Relaxed structures from a DFT study of interstitial H near the interface of SiO2 on Si0.5Ge0.5(001) strained to Si

They can include metastable forms and reference structures, such as a clean host or a free molecule. Learned potentials proposed many of the starting structures, and made any amorphous part.

A periodic cell (Ge44H7O69Si89, net moment 1 μB), relaxed in r2SCAN:
209
Lattice="10.8886 0 0 0 10.8886 0 0.5626 0.159 30.5215" pbc="T T T"
O 2.836 8.107 0.144
O 8.346 2.632 0.246
Si 1.193 1.031 0.632
Si 4.347 4.142 0.64
Si 1.666 7.048 0.628
Si 3.908 9.261 0.653
Si 7.257 1.507 0.766
Si 9.421 3.74 0.83
Si 7.475 7.279 0.861
Si 9.111 8.968 1.041
Si 2.773 5.365 1.906
Ge 5.671 2.754 2.037
Si 8.287 5.408 2.048
Ge 5.58 8.182 1.983
Si 2.728 10.783 2.004
Ge 0.106 2.555 2.102
Ge 0.15 8.127 2.098
Si 8.236 10.796 2.159
Ge 4.155 1.331 3.337
Si 1.505 4.005 3.387
Ge 4.172 6.727 3.351
Si 6.974 4.087 3.498
Ge 9.68 6.688 3.5
Si 1.476 9.494 3.51
Si 6.843 9.513 3.511
Ge 9.613 1.241 3.556
Si 2.861 2.711 4.795
Si 2.86 8.12 4.807
Si 8.279 8.146 4.814
Si 8.295 2.712 4.874
Ge 0.153 5.29 4.889
Ge 5.531 5.386 4.856
Ge 5.472 10.851 4.876
Ge 0.111 10.779 4.955
Ge 1.525 1.343 6.249
Ge 1.538 6.745 6.241
Ge 6.951 6.782 6.246
Ge 6.928 1.337 6.252
Si 4.167 4.034 6.251
Si 9.632 4 6.299
Si 9.583 9.441 6.292
Si 4.131 9.47 6.263
Si 8.281 5.37 7.643
Ge 5.569 2.732 7.669
Ge 11.028 2.693 7.701
Si 2.851 5.372 7.669
Ge 11.017 8.125 7.656
Ge 5.563 8.174 7.663
Si 2.815 10.818 7.657
Si 8.26 10.821 7.661
Ge 4.163 1.326 9.035
Ge 9.609 1.302 9.089
Si 1.527 4.042 9.082
Si 6.964 4.06 9.078
Ge 9.629 6.732 9.053
Ge 4.186 6.77 9.08
Si 1.487 9.489 9.067
Si 6.931 9.511 9.082
Si 8.288 8.14 10.42
Si 2.876 2.715 10.47
Si 8.292 2.726 10.489
Ge 5.59 5.389 10.494
Ge 11.019 5.356 10.475
Si 2.842 8.179 10.47
Ge 11.006 10.806 10.501
Ge 5.537 10.865 10.469
Si 9.582 9.451 11.844
Ge 1.547 1.329 11.873
Ge 6.901 1.381 11.892
Si 4.209 4.047 11.889
Si 9.65 4.041 11.903
Ge 1.528 6.755 11.864
Ge 6.994 6.789 11.891
Si 4.157 9.546 11.876
Ge 10.954 8.095 13.231
Ge 5.582 8.23 13.22
Si 8.21 10.789 13.19
Ge 11.065 2.711 13.284
Si 2.903 5.396 13.274
Si 8.336 5.397 13.308
Si 2.857 10.868 13.342
Ge 5.558 2.78 13.393
Ge 9.596 1.232 14.517
Ge 4.265 6.835 14.641
Si 1.452 9.424 14.575
Si 1.586 4.064 14.675
Si 6.909 9.531 14.692
Ge 4.169 1.383 14.838
Si 7.015 4.136 14.766
Ge 9.64 6.762 14.781
Si 10.936 10.716 15.873
Si 8.377 2.649 15.983
Si 2.806 8.157 15.984
Ge 11.13 5.377 16.119
Ge 5.821 5.711 16.142
Si 8.278 8.239 16.091
Si 3.032 2.991 16.231
Ge 5.617 10.886 16.2
O 1.09 0.891 16.561
Si 10.084 3.595 17.267
Si 7.322 1.165 17.445
Si 4.242 4.596 17.377
Si 1.839 6.574 17.416
Si 3.974 9.601 17.373
Si 9.449 9.756 17.389
Si 0.818 1.993 17.719
O 2.312 2.644 17.722
Ge 6.956 7.2 17.782
O 3.073 5.622 17.933
O 8.415 10.924 17.937
H 3.053 10.549 18.061
H 9.657 3.973 18.626
O 5.03 3.967 18.657
O 1.137 7.218 18.737
O 10.015 8.969 18.716
O 6.838 2.02 18.752
Si 5.358 8.58 18.898
O 0.359 1.178 19.04
Si 6.354 3.423 19.401
O 7.569 4.506 19.426
O 9.626 6.421 19.475
Si 10.664 7.679 19.465
Si 8.037 6.058 19.655
O 5.95 9.885 19.733
O 4.797 7.549 20.054
Si 10.978 1.24 20.628
O 5.908 3.148 20.913
O 9.389 1.189 20.997
O 11.071 8.149 20.96
O 0.737 2.619 21.139
O 7.772 6.388 21.239
Si 5.68 10.442 21.237
O 4.705 0.835 21.322
O 0.759 10.789 21.264
O 3.314 3.018 21.528
Si 4.596 7.706 21.657
Si 4.771 2.392 21.768
O 7.095 10.898 21.845
O 1.613 4.996 21.916
Si 10.988 9.454 21.912
O 3.07 7.299 21.998
Si 8.646 0.279 22.126
Si 1.824 3.374 22.057
O 4.959 9.238 22.061
O 9.415 9.743 22.19
O 5.556 6.721 22.495
Si 7.062 6.181 22.686
Si 2.381 6.094 22.825
O 7.061 4.622 23.147
O 5.273 2.589 23.299
O 0.861 9.174 23.302
O 8.775 1.025 23.546
O 1.548 2.832 23.551
O 3.544 5.251 23.576
O 7.744 7.062 23.867
O 1.44 6.714 23.98
Si 6.277 3.572 24.112
H 1.958 3.255 24.31
Si 0.736 8.079 24.48
O 10.093 7.725 24.749
Si 8.149 1.278 25.003
O 7.286 2.645 24.964
Si 3.994 5.186 25.117
O 5.419 4.443 25.175
Si 8.627 7.299 25.201
O 7.232 10.89 25.435
O 4.101 6.661 25.746
O 2.825 4.321 25.819
O 1.371 8.661 25.836
O 9.384 1.494 26.024
O 8.685 5.908 26.039
H 3.074 10.537 25.978
O 5.564 8.819 26.127
O 8.088 8.489 26.172
Si 6.949 9.622 26.41
O 0.789 2.868 26.467
Si 2.345 9.551 26.782
Si 4.64 7.699 26.86
Si 10.238 2.385 27.056
Si 2.055 3.668 27.069
O 9.402 3.72 27.43
Si 8.964 5.276 27.499
O 3.384 8.504 27.489
O 3.088 2.675 27.811
O 5.303 4.139 27.946
O 6.865 10.204 27.919
O 1.497 10.338 27.913
O 5.437 6.832 27.983
O 1.596 4.837 28.079
O 10.171 6.136 28.207
O 5.301 1.448 28.326
O 10.596 1.462 28.335
O 7.609 5.37 28.367
Si 4.517 2.842 28.547
H 10.062 8.945 28.451
Si 6.019 5.449 28.606
O 9.893 9.869 28.655
Si 11.144 10.894 28.793
Si 6.12 0.227 29.025
Si 0.551 5.569 29.066
O 1.365 6.744 29.82
H 7.785 7.237 29.938
O 5.095 10.176 29.86
O 7.231 0.902 29.974
H 2.406 1.957 30.088
O 4.295 3.179 30.12
O 10.843 4.49 30.096
O 5.718 5.388 30.206
O 0.726 0.161 30.346

A periodic cell (Ge44H7O69Si89, charge +1), relaxed in r2SCAN:
209
Lattice="10.8886 0 0 0 10.8886 0 0.5626 0.159 30.5215" pbc="T T T"
Si 7.002 2.14 0.092
O 2.858 8.152 0.16
O 8.559 2.581 0.278
Si 4.373 4.173 0.641
Si 1.669 7.096 0.575
Si 3.954 9.295 0.635
Si 1.318 1.198 0.683
Si 7.48 7.316 0.737
Si 9.069 9.106 0.69
Si 9.542 3.777 0.845
Si 2.784 5.417 1.913
Ge 5.748 2.757 2.042
Si 8.334 5.474 1.972
Ge 0.086 8.248 1.979
Ge 5.627 8.195 1.955
Si 2.819 10.854 1.985
Ge 0.174 2.62 2.182
Si 8.315 10.713 2.223
Ge 4.238 1.343 3.342
Ge 4.207 6.76 3.329
Si 1.564 4.064 3.427
Si 7.036 4.144 3.444
Ge 9.712 6.763 3.433
Si 1.489 9.544 3.415
Ge 9.612 1.286 3.517
Si 6.885 9.485 3.525
Si 2.925 2.734 4.8
Ge 5.567 5.409 4.83
Si 8.325 8.129 4.842
Si 2.874 8.172 4.763
Si 8.323 2.757 4.866
Ge 0.182 5.376 4.864
Ge 0.137 10.789 4.925
Ge 5.545 10.872 4.887
Ge 1.548 1.365 6.221
Si 4.215 4.062 6.245
Ge 1.572 6.802 6.223
Si 4.159 9.498 6.236
Ge 6.972 1.376 6.253
Si 9.672 4.052 6.269
Ge 6.97 6.781 6.253
Si 9.614 9.469 6.279
Si 8.31 5.379 7.648
Si 2.84 10.837 7.643
Ge 0.171 2.727 7.678
Ge 5.597 2.755 7.676
Si 2.882 5.406 7.651
Ge 0.162 8.153 7.661
Ge 5.577 8.191 7.651
Si 8.298 10.852 7.661
Ge 4.183 1.345 9.026
Ge 9.652 6.753 9.045
Ge 9.646 1.332 9.079
Si 1.557 4.07 9.063
Si 6.994 4.071 9.084
Ge 4.209 6.789 9.077
Si 1.518 9.514 9.066
Si 6.953 9.532 9.062
Si 8.303 8.156 10.412
Si 2.893 2.733 10.463
Si 8.316 2.735 10.495
Ge 5.612 5.402 10.492
Ge 11.045 5.372 10.469
Si 2.863 8.191 10.472
Ge 11.033 10.829 10.498
Ge 5.558 10.878 10.461
Si 9.602 9.465 11.833
Ge 1.569 1.346 11.871
Ge 6.919 1.387 11.892
Si 4.229 4.058 11.884
Si 9.673 4.054 11.899
Ge 1.547 6.766 11.865
Ge 7.014 6.802 11.886
Si 4.178 9.558 11.872
Ge 10.965 8.103 13.228
Ge 5.595 8.233 13.219
Si 8.224 10.789 13.19
Ge 11.078 2.716 13.284
Si 2.919 5.4 13.274
Si 8.352 5.404 13.304
Si 2.875 10.877 13.339
Ge 5.571 2.782 13.392
Ge 9.608 1.234 14.515
Ge 4.278 6.837 14.642
Si 1.468 9.43 14.569
Si 1.601 4.064 14.671
Si 6.924 9.526 14.691
Ge 4.183 1.382 14.84
Si 7.029 4.138 14.76
Ge 9.651 6.765 14.779
Si 10.945 10.71 15.874
Si 8.385 2.646 15.982
Si 2.813 8.156 15.981
Ge 11.139 5.372 16.111
Ge 5.83 5.702 16.139
Si 8.279 8.225 16.098
Si 3.036 2.984 16.235
Ge 5.626 10.874 16.197
O 1.093 0.886 16.563
Si 10.092 3.593 17.263
Si 7.327 1.154 17.44
Si 4.248 4.589 17.376
Si 1.843 6.569 17.411
Si 3.985 9.59 17.376
Si 9.455 9.742 17.389
Si 0.819 1.985 17.727
O 2.313 2.638 17.722
Ge 6.96 7.174 17.791
O 3.082 5.622 17.921
O 8.424 10.916 17.926
H 3.065 10.545 18.055
H 9.661 3.984 18.616
O 6.826 1.996 18.743
O 5.033 3.958 18.652
O 1.132 7.201 18.729
O 10.015 8.949 18.711
Si 5.353 8.547 18.907
O 11.237 1.17 19.041
Si 6.343 3.393 19.405
O 7.567 4.467 19.428
O 9.619 6.401 19.474
Si 10.659 7.657 19.464
Si 8.037 6.017 19.665
O 5.952 9.845 19.74
O 4.779 7.515 20.053
Si 10.952 1.219 20.631
O 5.878 3.102 20.907
O 9.361 1.163 20.989
O 11.067 8.124 20.956
O 0.698 2.598 21.151
O 7.768 6.325 21.248
Si 5.663 10.403 21.242
O 4.673 0.785 21.307
O 0.733 10.766 21.262
O 3.284 2.973 21.516
Si 4.586 7.661 21.661
Si 4.737 2.341 21.756
O 1.606 4.964 21.907
Si 10.963 9.43 21.907
O 7.067 10.884 21.855
O 3.059 7.264 22.012
Si 8.623 0.248 22.119
Si 1.801 3.343 22.059
O 4.96 9.19 22.067
O 9.383 9.708 22.161
O 5.543 6.66 22.486
Si 7.041 6.099 22.686
Si 2.351 6.064 22.831
O 7.023 4.539 23.141
O 5.225 2.529 23.293
O 0.817 9.151 23.306
O 8.768 0.977 23.549
O 1.532 2.813 23.56
O 3.499 5.23 23.615
O 7.731 6.951 23.88
O 1.375 6.678 23.958
Si 6.234 3.5 24.113
H 2.003 3.209 24.3
Si 0.691 8.046 24.472
O 10.045 7.724 24.771
Si 8.118 1.206 24.999
O 7.23 2.559 24.97
O 5.383 4.381 25.177
Si 3.949 5.11 25.15
Si 8.607 7.2 25.212
O 7.22 10.792 25.412
O 2.793 4.169 25.807
O 4.037 6.564 25.84
O 1.367 8.601 25.816
O 9.343 1.433 26.035
O 8.75 5.797 26.033
O 7.977 8.347 26.18
O 5.455 8.819 26.181
Si 6.901 9.539 26.396
H 2.82 10.611 26.35
O 0.785 2.684 26.674
Si 4.558 7.666 26.905
Si 2.162 9.441 26.94
Si 10.181 2.232 27.149
Si 2.074 3.552 27.11
O 9.377 3.6 27.526
Si 8.987 5.182 27.508
O 3.284 8.424 27.562
O 3.151 2.602 27.857
O 5.287 4.169 27.941
O 6.927 10.157 27.905
O 5.428 6.853 28.019
O 1.674 4.789 28.066
O 1.129 9.96 28.085
O 10.204 6.018 28.218
O 7.616 5.372 28.345
O 10.373 1.187 28.387
O 5.424 1.462 28.351
Si 4.587 2.834 28.555
Si 6.028 5.466 28.6
Si 6.201 0.19 29.008
Si 0.633 5.539 29.037
Si 11.026 10.757 29.076
H 7.055 3.19 29.559
O 9.9 9.723 29.651
O 1.439 6.75 29.754
H 7.726 7.253 29.833
O 5.138 10.167 29.825
O 7.333 0.786 30.026
O 4.379 3.172 30.138
O 11.024 4.482 30.145
H 2.429 2.209 30.155
O 5.737 5.418 30.213
O 0.903 0.289 30.44

A periodic cell (Ge44H7O69Si89, charge -1), relaxed in r2SCAN:
209
Lattice="10.8886 0 0 0 10.8886 0 0.5626 0.159 30.5215" pbc="T T T"
O 8.602 2.604 0.237
O 2.845 8.155 0.175
Si 7.121 1.837 0.361
Si 1.651 7.107 0.608
Si 3.932 9.308 0.638
Si 1.318 1.239 0.732
Si 4.375 4.186 0.668
Si 7.51 7.361 0.775
Si 9.079 9.182 0.785
Si 9.54 3.778 0.861
Si 2.765 5.422 1.888
Si 8.121 0.105 1.977
Si 8.331 5.487 1.983
Ge 5.628 8.238 1.956
Ge 0.095 8.275 1.964
Si 2.828 10.884 2.013
Ge 5.726 2.821 2.053
Ge 0.137 2.624 2.24
Ge 4.202 6.777 3.311
Ge 4.236 1.404 3.366
Si 1.553 4.087 3.431
Ge 9.713 6.797 3.428
Si 1.489 9.56 3.43
Si 6.92 9.61 3.433
Ge 9.562 1.232 3.512
Si 7.029 4.166 3.471
Si 2.878 8.187 4.747
Si 2.909 2.768 4.809
Si 8.334 2.764 4.843
Ge 5.566 5.445 4.829
Si 8.303 8.217 4.772
Ge 0.17 5.403 4.86
Ge 0.126 10.825 4.906
Ge 5.547 10.891 4.859
Ge 1.539 1.386 6.215
Ge 6.967 1.401 6.239
Si 4.213 4.094 6.245
Ge 1.571 6.824 6.217
Ge 6.977 6.848 6.214
Si 4.16 9.525 6.218
Si 9.659 4.072 6.258
Si 9.616 9.491 6.263
Si 2.875 5.429 7.643
Si 8.297 5.421 7.614
Ge 0.151 8.179 7.641
Ge 5.579 8.226 7.634
Si 2.835 10.864 7.623
Si 8.292 10.871 7.638
Ge 0.161 2.751 7.664
Ge 5.598 2.777 7.661
Ge 4.182 1.365 9.013
Ge 9.652 6.773 9.029
Si 1.514 9.534 9.047
Ge 9.637 1.353 9.063
Si 1.552 4.086 9.054
Si 6.992 4.104 9.062
Ge 4.21 6.816 9.06
Si 6.954 9.557 9.053
Si 2.892 2.75 10.448
Si 8.304 8.176 10.395
Ge 5.554 10.898 10.448
Si 8.312 2.761 10.473
Ge 5.607 5.423 10.474
Ge 11.036 5.387 10.453
Si 2.859 8.215 10.452
Ge 11.027 10.848 10.478
Ge 1.544 6.783 11.845
Si 9.6 9.485 11.821
Ge 1.566 1.361 11.855
Ge 6.918 1.407 11.875
Si 4.226 4.075 11.871
Si 9.67 4.07 11.886
Ge 7.013 6.818 11.87
Si 4.175 9.576 11.859
Ge 10.964 8.118 13.212
Ge 5.591 8.248 13.202
Si 8.223 10.808 13.178
Ge 11.075 2.729 13.268
Si 2.913 5.415 13.258
Si 8.346 5.417 13.289
Si 2.869 10.89 13.325
Ge 5.566 2.796 13.378
Ge 9.61 1.247 14.509
Ge 4.274 6.852 14.627
Si 1.464 9.443 14.559
Si 1.598 4.075 14.658
Si 7.027 4.147 14.746
Si 6.919 9.539 14.677
Ge 4.178 1.393 14.829
Ge 9.649 6.777 14.764
Si 10.94 10.716 15.866
Si 8.379 2.655 15.974
Si 2.809 8.167 15.973
Ge 11.134 5.381 16.099
Ge 5.823 5.708 16.123
Si 8.273 8.232 16.085
Si 3.029 2.992 16.221
Ge 5.621 10.882 16.187
O 1.091 0.878 16.58
Si 10.088 3.599 17.254
Si 7.322 1.158 17.427
Si 4.241 4.597 17.359
Si 1.839 6.575 17.396
Si 3.987 9.591 17.374
Si 9.447 9.746 17.375
Si 0.815 1.992 17.724
O 2.307 2.648 17.716
Ge 6.956 7.173 17.78
O 3.078 5.63 17.916
O 8.421 10.923 17.924
H 3.074 10.54 18.072
O 5.023 3.964 18.642
H 9.666 3.985 18.613
O 6.816 1.995 18.737
O 1.126 7.203 18.721
O 10.007 8.953 18.704
Si 5.355 8.539 18.901
O 0.354 1.187 19.052
Si 6.331 3.393 19.392
O 7.558 4.463 19.424
O 9.613 6.401 19.47
Si 10.652 7.659 19.45
Si 8.029 6.015 19.657
O 5.959 9.831 19.744
O 4.784 7.508 20.056
Si 10.947 1.217 20.637
O 5.86 3.099 20.894
O 11.063 8.12 20.945
O 9.355 1.154 20.989
O 0.687 2.59 21.181
O 7.769 6.307 21.247
Si 5.665 10.392 21.241
O 4.671 0.773 21.296
O 0.725 10.758 21.264
O 3.272 2.95 21.525
Si 4.595 7.648 21.665
Si 4.733 2.328 21.752
O 1.607 4.953 21.919
Si 10.957 9.418 21.905
O 7.064 10.882 21.859
O 3.071 7.245 22.018
Si 8.621 0.24 22.124
Si 1.798 3.332 22.082
O 4.96 9.181 22.069
O 9.375 9.695 22.152
O 5.555 6.654 22.491
Si 7.05 6.079 22.69
Si 2.361 6.048 22.845
O 7.017 4.515 23.134
O 5.229 2.506 23.284
O 0.81 9.135 23.301
O 8.781 0.965 23.549
O 1.532 2.804 23.58
O 3.501 5.201 23.619
O 7.756 6.915 23.88
O 1.384 6.672 23.961
Si 6.235 3.475 24.114
H 1.985 3.2 24.335
Si 0.698 8.039 24.484
O 10.054 7.705 24.776
Si 8.128 1.182 25.008
O 7.234 2.532 24.957
O 5.379 4.35 25.171
Si 3.939 5.071 25.164
Si 8.618 7.173 25.228
O 7.226 10.762 25.384
O 2.782 4.13 25.805
O 4.015 6.527 25.837
O 1.386 8.607 25.809
O 9.353 1.418 26.032
O 8.761 5.777 26.048
O 5.449 8.758 26.095
O 7.975 8.331 26.163
Si 6.875 9.506 26.366
H 2.836 10.6 26.368
O 0.795 2.659 26.694
Si 4.569 7.632 26.889
Si 2.176 9.431 26.961
Si 2.08 3.534 27.142
Si 10.188 2.206 27.171
O 9.388 3.581 27.513
Si 9.001 5.16 27.535
O 3.305 8.403 27.547
O 3.17 2.604 27.878
O 5.311 4.153 27.942
O 6.836 10.106 27.86
O 5.463 6.827 27.978
O 1.675 4.79 28.064
O 1.135 9.936 28.09
O 10.221 5.999 28.223
O 5.415 1.443 28.331
O 10.377 1.146 28.38
O 7.633 5.354 28.361
Si 4.615 2.825 28.589
Si 6.044 5.446 28.619
Si 6.155 0.151 28.996
Si 0.65 5.543 29.064
Si 11.044 10.737 29.109
O 1.45 6.767 29.749
O 9.94 9.712 29.701
O 5.04 10.156 29.778
H 7.044 2.921 29.853
H 7.764 7.29 29.866
O 7.319 0.616 29.996
H 2.425 2.293 30.237
O 4.385 3.183 30.151
O 11.057 4.497 30.179
O 5.722 5.436 30.211
O 0.968 0.32 30.417

A periodic cell (Ge44H7O69Si89, charge +1), relaxed in HSE06:
209
Lattice="10.8886 0 0 0 10.8886 0 0.5626 0.159 30.5215" pbc="T T T"
O 2.868 8.076 0.114
O 8.326 2.655 0.216
O 8.629 8.433 0.339
Si 4.305 4.113 0.635
Si 1.695 7.029 0.603
Si 7.445 7.278 0.625
Si 3.922 9.241 0.622
Si 1.001 0.838 0.662
Si 7.245 1.539 0.757
Si 9.42 3.747 0.787
Si 9.617 9.498 1.087
Si 2.794 5.381 1.905
Si 8.294 5.471 1.938
Ge 5.647 8.198 1.916
Ge 5.657 2.764 2.023
Si 2.703 10.728 1.98
Ge 0.085 2.551 2.076
Si 8.259 0.056 2.25
Ge 0.297 8.149 2.163
Ge 4.134 1.335 3.297
Ge 4.224 6.756 3.318
Si 1.52 4.009 3.352
Si 6.996 4.139 3.434
Ge 9.658 6.745 3.431
Si 6.883 9.514 3.478
Ge 9.649 1.331 3.648
Si 1.567 9.499 3.597
Si 2.866 2.722 4.777
Ge 0.145 5.33 4.816
Ge 5.561 5.408 4.827
Si 2.953 8.128 4.84
Si 8.296 8.17 4.808
Ge 5.489 10.863 4.826
Si 8.303 2.808 4.883
Ge 0.145 10.798 4.977
Ge 6.937 1.37 6.21
Si 4.185 4.052 6.218
Ge 1.556 6.753 6.202
Ge 6.967 6.8 6.235
Ge 1.553 1.37 6.259
Si 9.653 4.071 6.294
Si 4.191 9.498 6.275
Si 9.6 9.46 6.287
Ge 5.58 2.751 7.643
Si 2.864 5.382 7.639
Si 8.301 5.411 7.645
Ge 0.153 8.136 7.632
Si 8.27 10.853 7.632
Ge 0.152 2.732 7.684
Ge 5.601 8.195 7.669
Si 2.85 10.84 7.651
Ge 4.186 1.352 9.029
Ge 9.652 6.765 9.05
Si 1.51 9.506 9.043
Ge 9.618 1.333 9.063
Si 1.548 4.066 9.069
Si 6.978 4.079 9.054
Ge 4.193 6.787 9.056
Si 6.962 9.543 9.074
Si 8.311 8.171 10.41
Si 2.89 2.737 10.455
Si 8.299 2.747 10.47
Ge 5.6 5.405 10.467
Ge 11.039 5.378 10.463
Si 2.852 8.196 10.451
Ge 11.02 10.827 10.467
Ge 5.558 10.887 10.458
Ge 1.559 1.345 11.848
Si 9.602 9.479 11.828
Ge 6.915 1.403 11.885
Si 4.221 4.067 11.87
Si 9.659 4.06 11.879
Ge 1.542 6.777 11.856
Ge 7.005 6.809 11.864
Si 4.166 9.564 11.853
Ge 10.964 8.119 13.219
Ge 5.586 8.243 13.194
Si 8.224 10.803 13.175
Ge 11.071 2.724 13.255
Si 2.917 5.411 13.255
Si 8.342 5.413 13.28
Si 2.866 10.882 13.319
Ge 5.561 2.796 13.378
Ge 9.61 1.249 14.498
Si 1.595 4.074 14.642
Ge 4.272 6.851 14.624
Si 1.466 9.446 14.562
Si 7.022 4.155 14.74
Si 6.914 9.541 14.665
Ge 4.17 1.393 14.821
Ge 9.638 6.779 14.757
Si 8.38 2.664 15.95
Si 10.939 10.726 15.859
Si 2.814 8.171 15.967
Ge 11.135 5.388 16.075
Ge 5.825 5.721 16.121
Si 8.26 8.24 16.072
Si 3.019 2.998 16.211
Ge 5.622 10.89 16.173
O 1.077 0.885 16.583
Si 10.082 3.614 17.226
Si 4.237 4.601 17.349
Si 7.325 1.177 17.41
Si 1.838 6.58 17.383
Si 3.984 9.61 17.359
Si 9.437 9.757 17.353
Si 0.805 2.013 17.713
O 2.297 2.662 17.695
Ge 6.947 7.2 17.777
O 3.073 5.633 17.894
O 8.417 10.936 17.892
H 3.063 10.565 18.032
O 5.031 3.975 18.622
H 9.641 4.02 18.571
O 6.832 2.032 18.708
O 1.118 7.211 18.696
O 10.005 8.959 18.668
Si 5.346 8.582 18.9
O 11.222 1.24 19.051
Si 6.343 3.421 19.375
O 7.559 4.5 19.417
Si 10.654 7.681 19.429
O 9.614 6.428 19.465
Si 8.033 6.047 19.648
O 5.937 9.88 19.736
O 4.773 7.558 20.052
Si 10.952 1.268 20.637
O 5.878 3.128 20.877
O 11.073 8.168 20.912
O 9.367 1.212 21.018
O 0.705 2.636 21.171
O 7.769 6.364 21.232
Si 5.661 10.438 21.235
O 0.732 10.807 21.248
O 4.677 0.823 21.315
O 3.293 3.014 21.524
Si 4.747 2.381 21.743
Si 4.59 7.704 21.657
O 7.071 10.91 21.842
O 1.606 4.997 21.942
Si 10.964 9.463 21.869
O 3.07 7.294 22.015
Si 8.625 0.269 22.115
Si 1.812 3.376 22.071
O 4.954 9.233 22.065
O 9.386 9.733 22.129
O 5.559 6.72 22.484
Si 7.056 6.162 22.673
Si 2.366 6.102 22.843
O 7.036 4.607 23.144
O 5.253 2.58 23.272
O 0.81 9.179 23.273
O 8.766 0.955 23.567
O 1.557 2.828 23.566
O 3.517 5.264 23.613
O 7.753 7.024 23.859
O 1.411 6.736 23.98
Si 6.255 3.55 24.094
H 2.018 3.231 24.305
Si 0.703 8.101 24.459
O 10.069 7.76 24.787
O 7.265 2.612 24.936
Si 8.105 1.237 24.996
Si 3.974 5.143 25.14
O 5.398 4.402 25.175
Si 8.609 7.283 25.2
O 7.165 10.866 25.435
O 2.816 4.234 25.82
O 4.073 6.599 25.812
O 1.36 8.712 25.795
O 8.701 5.897 26.045
O 9.324 1.437 26.053
O 8.002 8.456 26.155
O 5.474 8.823 26.214
H 2.946 10.628 26.288
Si 6.887 9.601 26.409
O 0.751 2.796 26.528
Si 4.573 7.664 26.911
Si 2.238 9.496 26.891
Si 10.184 2.333 27.071
Si 2.024 3.624 27.073
O 9.367 3.673 27.439
Si 8.936 5.235 27.493
O 3.287 8.429 27.536
O 3.025 2.623 27.855
O 6.884 10.218 27.918
O 5.208 4.122 27.97
O 1.584 4.84 28.035
O 5.388 6.814 28.033
O 1.275 10.096 28.075
O 7.55 5.303 28.314
O 10.125 6.07 28.25
O 10.512 1.362 28.354
O 5.302 1.466 28.381
Si 4.451 2.821 28.581
Si 5.973 5.413 28.6
H 9.698 9.856 28.608
Si 10.857 10.729 28.757
Si 6.126 0.226 29.027
Si 0.549 5.542 29.05
O 1.351 6.71 29.837
H 7.585 7.127 29.779
O 5.087 10.175 29.838
H 2.028 1.455 29.861
O 7.255 0.848 30.002
O 10.909 4.423 30.078
O 4.178 3.154 30.152
O 5.714 5.326 30.207
O 11.147 10.732 30.474
